Computed values

Within ωB97X-D3(BJ), the ligand-exchange pathway from Pt(CH₂CHCH₂)₂ + BH₃ to PtH(CH₂CHCH₂) + BH₂CH₂CHCH₂ in the gas phase is found to have a Pt-H distance (new bond in the first product) of 1.61 Å, a Pt-H Mayer bond order (new bond in the first product) of 0.93, a Hirshfeld charge on the Pt in the first product of 0.15 e, a B-C distance (new bond in the second product) of 1.57 Å, a B-C Mayer bond order (new bond in the second product) of 1.07 and a Hirshfeld charge on the B in the second product of 0.10 e.